## AlN, substitutional Ir impurity at the Al site, charge 0, spin 1, about C3v symmetry, nucleus: Ir with 4 N at 2.06 to 2.07 Å, part of the defect and with the most spin
r2SCAN on HSE06 geometries results
remark: transition-metal guests' couplings missed their lab check; the orbital term is left out, and may be large; the isotropic part lacks core polarization; in a test radical the isotropic part was over 25% off the all-electron value
anisotropic ¹⁹³Ir hyperfine constant b (A∥ = a + 2b): -19.2 MHz